Simulation summary

At the r2SCAN level, Zr6NiSe2 (space group #189) shows a bulk modulus B of 128 GPa. According to r2SCAN+rVV10, PuBr3-type NpBr3 has a bulk modulus B of 26 GPa. According to r2SCAN, Nb3Ni3C (space group #227) has a bulk modulus B of 219 GPa. According to r2SCAN, Y2MgRu (space group #123) has a bulk modulus B of 58 GPa.